First-principles data

When a sheet of BiSbSeTe2 (+4.5% uniaxial strain in its plane, at right angles to a shortest lattice vector, other dimensions held) is calculated with DFT-PBEsol, the ionization potential (IP) is 5.22 eV.
We ran DFT-PBE on Hf$_{3}$CoPd$_{2}$Ge$_{3}$ (No. 38) and found that its crystallographic density D$_{x}$ is 11.44 g/cm³, its nearest-neighbor distance averaged over all atoms is 2.565 Å, its unit cell dimension a is 3.863 Å, its lattice parameter b is 11.78 Å, its lattice parameter c is 6.539 Å and its average Hf-site bond length (first coordination sphere) is 2.896 Å.
When Al3B3N5P (P3m1) is calculated with DFT-HSE06, the calculated electronic band gap is 1.76 eV.
When SrHfZn$_{2}$ (No. 123) (-2% [001] uniaxial strain) is calculated with SevenNet-0 (machine-learned potential), the strain energy is 1.099 meV atom⁻¹ and the stress along the uniaxial loading direction (positive for tension) is -0.744 GPa.
We ran DFT-PBE on ordered TiGa$_{0.5}$Al$_{0.5}$ (No. 65) (+1.5% axial strain along [010] at fixed cross-section) and found that its softest optical mode frequency at q = 0 (negative if unstable) is 128.7 cm^-1.
We ran DFT-PBE on TiWO$_{5}$ (No. 107) (under 8 GPa pressure) and found that its mean atomic volume is 16.7 Å³ per atom.
We ran rigid-ion Morse (force field) on ordered Mg$_{0.25}$Zn$_{0.75}$O (No. 8) (biaxial ε$_{∥}$ = -4.5%, (100) plane) and found that its mean atomic volume is 11.3 Å³ per atom.
We ran PET-OMat-S (machine-learned potential) on cubic dititanium carbide (biaxial ε$_{∥}$ = +1%, (001) plane) and found that its strain energy is 1.118 meV atom⁻¹ and its mean in-plane stress σ$_{∥}$ (positive = tensile) is 1.395 GPa.
As measured, unstrained WO3 (phase not stated) has a band gap of 2.8 eV (orthorhombic). We ran DFT-PBE on WO$_{3}$ (tungstia) (No. 221) (biaxial ε$_{∥}$ = -1%, (110) plane) and found that its calculated electronic band gap is 0.58 eV.
When Nb$_{3}$WS$_{8}$ (No. 44) is calculated with PBE+D3(BJ), the crystallographic density D$_{x}$ is 5.405 g/cm³, the nearest-neighbor distance averaged over all atoms is 2.440 Å, the unit cell dimension a is 3.265 Å, the lattice parameter b is 23.91 Å, the lattice parameter c is 5.659 Å and the ⟨d$_{NN}$⟩ (Nb site, 6-fold coordination) is 2.458 Å.
When W4S5Se3 (Pm) (Pm order with 46% unlike pairs) is calculated with r2SCAN0, the calculated electronic band gap is 2.14 eV.
We ran PET-OMat-S (machine-learned potential) on IrPdSi$_{2}$ (No. 26) and found that its formation energy is -0.63 eV per atom.
When CdSnO$_{3}$ (cadmium metastannate) (No. 12) (-1.2% [010] uniaxial strain) is calculated with DFT-PBE, the strain energy is 1.175 meV atom⁻¹ and the stress along the uniaxial loading direction (positive for tension) is -2.055 GPa.
We ran PBE+U on NaMn$_{2}$BiO$_{4}$ (No. 129) and found that its formation energy is -1.73 eV per atom.
When Ga3AlPBi3 (Cm) is calculated with DFT-PBE, the crystallographic density D$_{x}$ is 6.206 g/cm³, the nearest-neighbor distance averaged over all atoms is 2.587 Å, the unit cell dimension a is 14.52 Å, the lattice parameter b is 4.387 Å, the lattice parameter c is 7.625 Å and the angle β between the conventional lattice vectors a and c is 100.0 °.
When rock-salt columbium carbide (under 3 GPa pressure) is calculated with DFT-PBEsol, the electronic density of states near the Fermi level (within about 0.2 eV) is 0.355 states/eV per atom, the average Fermi velocity is 8.243 10⁵ m/s, the polarization-averaged intraband plasma energy is 7.647 eV and the direction-averaged resistivity scaling figure of merit (ρ$_{0λ}$) is 7.003 10⁻¹⁶ Ω m².